Crystal	Case	Theory	Remark	Result
aqueous reaction Si(NH2)(OH)2-N(SiH3)2 + HF + H3O⁺ (Si–N cleavage, silicon nitride cluster model)	associative route in 1 M pre-associated etchant with 3 extra explicit solvent waters	ωB97M-V/C-PCM//B3LYP-D4	this method missed its lab check	G(reactant complex) − G(separated reactants) at 25 °C -29.9 kJ mol⁻¹
Y2O3 (amorphous)	one N2 molecule, at one cell's bottleneck, in a ring of 4 Y and 4 O atoms, centred 1.91 Å from the nearest atom of the undisturbed glass, closest contact N to O 2.32 Å	r²SCAN on r²SCAN+rVV10 geometries	not checked against measurements; a learned potential made the glass	Ea for permeation (highest transition state on the easiest route through the glass vs. the free gas) 2.79 eV; Ea for diffusion (highest transition state on the easiest route through the glass vs. the most stable site) 2.37 eV